Within r2SCAN+rVV10, Pd2TeCl2 (space group C2/c) is found to have a static dielectric constant κ of 12.0.
Na2KPO4 (space group P-1) was studied in r2SCAN+rVV10, where its static dielectric constant κ equals 6.5.
Sb3O6B (space group R3) was studied in HSE, where its calculated lowest direct bandgap equals 4.65 eV.
Li2Cd2Al (space group R-3m) (compare: elements) was studied in LDA, where its DFT-LDA bandgap Eg equals 0.00 eV.